Simulation summary

PBEsol on HSE06 geometries gives the vacancy-F pair (V_Ga–F_N) in wurtzite gallium nitride (charge 0, spin 1/2, about C1 symmetry, nucleus: Ga with 4 N at 1.92 to 1.95 Å, 1.92 Å from the atom with the most spin) (remark: the isotropic part lacks core polarization) an isotropic hyperfine parameter a(⁶⁹Ga) of -80.6 MHz and a dipolar hyperfine coupling T(⁶⁹Ga) (A∥ = A_iso + 2T) of 1.03 MHz.
r2SCAN on HSE06 geometries gives a Mn-on-Ga substitution (Mn_Ga) in IGZO (InGaZnO4) (space group P2/m, no. 10) (Ga and Zn ordered in rows, charge +1, spin 3/2, about Cs symmetry, nucleus: Ga with 5 O at 1.86 to 2.17 Å, 3.36 Å from the atom with the most spin, mean of 2 alike) (remark: the isotropic part lacks core polarization; in a test radical the isotropic part was over 25% off the all-electron value) an isotropic hyperfine parameter a(⁶⁹Ga) of 27.8 MHz and a dipolar hyperfine coupling T(⁶⁹Ga) (A∥ = A_iso + 2T) of 1.42 MHz.
PBEsol on HSE06 geometries predicts that an As-on-O substitution (As_O) in β-gallium oxide (space group C2/m, no. 12) (charge +2, spin 1/2, on the O site with 3 Ga at a mean 1.91 Å, about C1 symmetry, nucleus: Ga with 5 O at 1.91 to 2.07 Å and 1 As at 2.48 Å, 2.48 Å from the atom with the most spin) (remark: this charge is never the stable one; the isotropic part lacks core polarization) has an isotropic hyperfine parameter a(⁶⁹Ga) of 234 MHz and a dipolar hyperfine coupling T(⁶⁹Ga) (A∥ = A_iso + 2T) of 16.8 MHz.